Simulation summary

[r2SCAN meta-GGA] PtPd2Ni3Si3(010) in Amm2, No. 38, 21.3 Å thick layer: electron work function = 4.76 eV